Calculated properties

We ran LAK ΔSCF on r²SCAN geometries on an O atom (bonded to 2 Al at 1.67 to 1.70 Å with an angle of 149°; 5.4 Å into the amorphous Al2O3 from the electrode's outer plane) in a stack of a-Al$_{2}$O$_{3}$ with Mo(110) top and bottom electrodes (remark: atoms' shifts narrowly missed their lab check; one small model of the interface; the stack has a lower, rebuilt form; the oxide's binding energies are probably too high) and found that its O 1s CEBE (zero at E$_{F}$, scale calibrated to one measured line) is 530.80 eV.
When a (11$\bar{2}$0)-cut slab of B4 (wurtzite, P63mc) ZnO with 10 cationic layers and vacuum on both sides (clean slab) is calculated with LDA on r²SCAN+rVV10 geometries (remark: not checked against measurements), the surface energy σ (mean of both faces) is 1.22 J/m^2, the E − E$_{bulk}$(wurtzite, P63mc) is 221.4 meV per cation and the absolute electrostatic potential energy difference between the vacuum regions on either side of the slab is 0.00 eV.
When the reaction O-H* + Hf(NMe2)4 → O-Hf(NMe2)3* + HNMe2 (Hf(NMe2)4 = tetrakis(dimethylamido)hafnium) at a full inhibitor layer of bis(dimethylamino)dimethylsilane (bound by SiMe2(NMe2)2 + H* → SiC4H12N* + C2H7N; 1.7 per nm²), less one molecule per cell, on amorphous HfO$_{2}$ surface bearing 6.7 OH groups per nm² (supercell area of 1.19 nm²) is calculated with r²SCAN+rVV10 (remark: one patch of a glass that a learned potential made; other bonds change too), the Bader charge of the reacting H atom at the transition state is 0.57 e, the Bader charge of the reacting Hf atom at the transition state is 2.50 e and the Bader charge of the reacting N atom at the transition state is -1.21 e.
We ran HSE06 on r²SCAN geometries on an O atom (bonded to 1 In and 2 Ga; 3.00 Å from the defect) at interstitial H (charge +1; as a hydroxyl; nearest metals Ga at 2.5 Å, Ga at 2.5 Å, Ga at 2.7 Å, Ga at 2.7 Å and Ga at 2.8 Å) in non-crystalline In–Ga–Zn oxide with [In]:[Ga]:[Zn] = 1:4:1 (remark: such values missed their lab check; a learned potential made the glass) and found that its oxygen-17 quadrupolar coupling C_Q is 5.78 MHz.
We ran r²SCAN+rVV10 on the reaction P-O + H2 → P-H + H-O of one molecule with one P-O bond in borophosphosilicate glass with three B and two P to 14 Si (modelled as Si28B6P4O75) (at one 1.58 Å bond picked for a low transition state, with the attacked P bonded to 4 O, and the leaving O to 1 P and 1 Si at an angle of 122° to the bond) (remark: the glass is a bond-switching model) and found that its zero-point contribution to the precursor-state energy (referenced to the gas-phase molecule and pristine glass) is 0.08 eV.
We ran r²SCAN+rVV10 on isolated vanadium atom on a free-standing hexagonal BN monolayer with a quadruple vacancy, formed by removing one N atom and the three atoms bonded to it (remark: not checked against measurements; the atom falls into the opening, which then holds it; leaving the opening costs more) and found that its E$_{b}$ for penetration through the sheet, from the landing site is 0.00 eV.
We ran r²SCAN+rVV10 on wurtzite Al0.75Sc0.25N with Gd on 12.5% of the cation sites (stress-free, one quasi-random Al30Sc12Gd6N48 cell) and found that its mean q$_{B}$(Al) is 2.49 e, its mean q$_{B}$(Gd) is 1.87 e, its mean q$_{B}$(Sc) is 1.88 e and its mean q$_{B}$(N) is -2.26 e.
When the band of the O-H stretch of hydrogen-bonded OH bonded to two Al (one mode per cell) at the reacting site before the step O-H* + Hf(OMe)4 → O-Hf(OMe)3* + MeOH on hydroxylated α-Al$_{2}$O$_{3}$(0001) slab bearing 15.3 bridging OH per square nanometer of surface (simulation cell of 1.4 nm²) is calculated with r²SCAN+rVV10 (remark: not checked against measurements), the I$_{IR}$ per cell (E ⊥ surface) is 0.3 km/mol.
We ran DFT (r2SCAN) on Sr incorporated on the Ta sublattice in B-tantalum pentoxide and found that its minimum Sr–O interatomic distance in charge state -3 is 2.25 Å and its displacement of Sr from the lattice site in charge state -3 is 0.16 Å.
We ran DFT (r2SCAN) on Cl incorporated on the O sublattice in beta-gallium oxide (C2/m) (defect charge +1, O site with CN = 3, host d(O–Ga) = 1.84–1.94 Å) and found that its avg. Bader charge (2 Ga sites, 3.1 Å from defect center) is 1.91 e.
We ran r²SCAN-D4//ωB97X-D3(BJ) on the gas-phase dissociative ionization e⁻ + LaCl2(OMe) → LaCl(OMe)⁺ + Cl + 2 e⁻ (remark: not checked against measurements) and found that its thermodynamic threshold (T = 0 K) is 10.57 eV.
When the gas-phase reaction La(NiPr2)3 → LaH(NiPr2)2 + iPrN=CMe2 is calculated with transition-state theory on PBE0-D3(BJ) (remark: not checked against measurements; the saddle lies below the separated products), the log10(k∞/s⁻¹) at 200 °C is 0.5, the log10(k∞/s⁻¹) at 300 °C is 4.2 and the log10(k∞/s⁻¹) at 400 °C is 5.6.
We ran hybrid DFT (HSE06) on polar orthorhombic ZrO$_{2}$ whose cation sites are 6.25% Al and 3.12% Ge, with 1.56% of the O sites vacant to compensate (no applied stress, one SQS realization with cell contents Zr$_{29}$Al$_{2}$GeO$_{63}$) (remark: the polar phase is strongly distorted) and found that its average low-frequency dielectric constant at constant strain is 29.6, its static dielectric constant along the long a axis at fixed strain is 20.0, its κ along b (static, fixed strain) is 29.6 and its clamped static relative permittivity along the polar axis c is 39.2.
We ran ωB97M-V/C-PCM//B3LYP-D4 on the aqueous-phase reaction between Si(OCH$_{2}$CH$_{3}$)$_{4}$ and H$_{2}$O forming CH$_{3}$CH$_{2}$OH and Si(OH)(OCH$_{2}$CH$_{3}$)$_{3}$ (undissociated species, c = 1 mol/L, pure H2O as implicit solvent only) (remark: checked against only a few measurements) and found that its reaction Gibbs energy Δ$_{r}$G at 25 °C is -14.1 kJ mol⁻¹.
When the reaction AlH3(N(CH3)3)* → AlH3* + N(CH3)3* on Ru(0001) precovered with 13.8 Al per nm² (A = 1.02 nm²) is calculated with rev-vdW-DF2 (remark: this method missed its lab check on clean surfaces' barriers; an adsorbed state may be short-lived; the surface itself rearranges; no saddle, as the path falls straight to the products; the top lies below the separated reactants or products), the E$_{max}$(proposed path) − E(adsorbed reactant) is -0.04 eV.
When wurtzite-structure GaN containing 4.17 at.% lithium and 8.33 at.% titanium relative to total cations (no applied stress, one SQS realization with cell contents Ga$_{42}$Ti$_{4}$Li$_{2}$N$_{48}$) is calculated with DFT (LDA) (remark: not checked against measurements), the lattice constant a is 3.163 Å and the c lattice parameter is 5.134 Å.